| Crystal | Symmetry | System | Theory | Remark | Result |
|---|---|---|---|---|---|
| Mg3ZnSe4 | Pmn21 | temperature: 300 | r2SCAN | - | c-axis phonon thermal conductivity κ_ph at T = 300 K (Boltzmann transport equation, r²SCAN meta-GGA) 12.43 W/(m K) |
| Mg2TeO5 | Cmcm | temperature: 300 | r2SCAN | - | c-axis phonon thermal conductivity κ_ph at T = 300 K (Boltzmann transport equation, r²SCAN meta-GGA) 7.77 W/(m K) |
| chalcopyrite MgGeP₂ | - | - | r2SCAN | - | c-axis phonon thermal conductivity κ_ph at T = 300 K (Boltzmann transport equation, r²SCAN meta-GGA) 25.86 W/(m K) |
| ZrSnSe₄ | P-3m1, no. 164 | temperature: 300 | r²SCAN+rVV10 | - | c-axis phonon thermal conductivity κ_ph at T = 300 K (Boltzmann transport equation, r²SCAN meta-GGA) 1.32 W/(m K) |
| Cu₄TiTe₄ | P-43m, no. 215 | temperature: 300 | r2SCAN | - | c-axis phonon thermal conductivity κ_ph at T = 300 K (Boltzmann transport equation, r²SCAN meta-GGA) 5.03 W/(m K) |
| BaInGeF | P3m1, no. 156 | temperature: 300, grain: 20 | r2SCAN | - | c-axis phonon thermal conductivity κ_ph at T = 300 K (Boltzmann transport equation, r²SCAN meta-GGA) 0.99 W/(m K) |
| Sn₃Te₄ | R-3m, no. 166 | - | r²SCAN+rVV10 | without scattering by electrons; metallic, and in good metals electrons carry most of the heat; the lattice part leaves out scattering by electrons, so may be too high | c-axis phonon thermal conductivity κ_ph at T = 300 K (Boltzmann transport equation, r²SCAN meta-GGA) 0.50 W/(m K); lattice thermal conductivity along the most conductive direction at 300 K (dispersion-corrected r2SCAN) 2.2 W/(m K) |
| ZnBe₂Te₃ | Imm2, no. 44 | temperature: 300 | r²SCAN+rVV10 | - | c-axis phonon thermal conductivity κ_ph at T = 300 K (Boltzmann transport equation, r²SCAN meta-GGA) 20.27 W/(m K) |
| HgGa₂Se₃ | Pmma, no. 51 | temperature: 300, grain: 20 | r2SCAN | - | c-axis phonon thermal conductivity κ_ph at T = 300 K (Boltzmann transport equation, r²SCAN meta-GGA) 0.49 W/(m K) |
| PbZrO₄ | P2/c, no. 13 | temperature: 300 | r2SCAN | - | c-axis phonon thermal conductivity κ_ph at T = 300 K (Boltzmann transport equation, r²SCAN meta-GGA) 10.19 W/(m K) |
| orthorhombic BeSiN₂ | - | temperature: 300 | r2SCAN | - | c-axis phonon thermal conductivity κ_ph at T = 300 K (Boltzmann transport equation, r²SCAN meta-GGA) 148.10 W/(m K) |
| Cu₂ZnSnTe₃Se | P1, no. 1 | temperature: 300 | r2SCAN | - | c-axis phonon thermal conductivity κ_ph at T = 300 K (Boltzmann transport equation, r²SCAN meta-GGA) 6.79 W/(m K) |
| AgCuZnSnTe4 | I-4 | temperature: 300 | r2SCAN | - | c-axis phonon thermal conductivity κ_ph at T = 300 K (Boltzmann transport equation, r²SCAN meta-GGA) 3.36 W/(m K) |
| ZnIn2SnP4 | I-4 | temperature: 300 | r²SCAN+rVV10 | - | c-axis phonon thermal conductivity κ_ph at T = 300 K (Boltzmann transport equation, r²SCAN meta-GGA) 38.49 W/(m K) |
| Al₂SiTe | I-42d, no. 122 | - | r2SCAN | - | c-axis phonon thermal conductivity κ_ph at T = 300 K (Boltzmann transport equation, r²SCAN meta-GGA) 14.81 W/(m K) |
| Zn₂HfO₄ | P4₁22, no. 91 | temperature: 300 | r2SCAN | - | c-axis phonon thermal conductivity κ_ph at T = 300 K (Boltzmann transport equation, r²SCAN meta-GGA) 4.34 W/(m K) |